Simulation summary

| compound | symmetry | theory | energy relative to the Cmcm structure [meV/atom] |
|---|---|---|---|
| MgTi2O5 | Pmmn | MACE-MPA-0 (machine-learned potential) | 138.7 |